DFT results

GaF3(s) (R-3c), etch reaction GaF3(s) + HCl(g) → GaF2Cl(g) + HF(g) | rev-vdW-DF2//r2SCAN+rVV10 (remark: only r2SCAN+rVV10 has a lab check's verdict) | ΔE_overall per atom removed 1.81 eV